With HSE06, we obtain for Sc substituting for Y in Ba2YPdO6 (Fm-3m) (1 in 4) (remark: doubtful: the cells may be in different spin or electronic states, so their differences needn't come from the stated change) a near-Fermi-level density of states (DOS, window half-width ≈ 0.4 eV) of 0.596 states/eV per atom. Calculations on gamma-trititanium pentaoxide with MS-B86bl (remark: doubtful: the average over energy may be far from the value at the Fermi level itself, and can even change the other way) yield a near-Fermi-level density of states (DOS, window half-width ≈ 0.4 eV) of 0.628 states/eV per atom.